compound  space group  functional  remark  result
RbBC₄N₄  No. 88  MPB, on r2SCAN with the gap of HSE06  -  shortest wavelength at which a waveguide's dispersion is anomalous 861 nm
Cs7Li4TlTa4O16  Pm  r2SCANh  without LO-TO splitting  top optical phonon 895 cm-1